* TMS-functionalized SiO2(101) (α-cristobalite, 2.4 OTMS and 2.4 OH per nm²), band of the Si-O stretch of OH bonded to Si (mixed with the motion of the slab's own bonds; one mode per cell) at the reacting site before the step O-H* + SiMe3(NMe2) → O-SiMe3* + HNMe2, 1.6 nm² cell: PBEsol (remark: one of several forms of this termination) mean length of the bonds involved in the stretch 1.631 Å